Computed values

- 3C-SiC, iron atom occupying a carbon lattice site (Fe_C), off-site Fe (Fe_i-vacancy-like), q = +1, spin moment 1 μ_B per defect, n_def = 1×10²⁰ cm⁻³, carrier scattering not included: HSE06 (partly with r2SCAN force constants) + T-matrix and Boltzmann transport (remark: the same calculation in r2SCAN missed its lab check on dopants that give free carriers; the defect's scattering is probably a little low; leaves out scattering by the defect's spin or reorientation; may not be converged in the phonon mesh; from a small supercell, whose images affect the defect strongly) lattice thermal conductivity at 300 K (with only the defect's force-constant change) 205 W/(m K)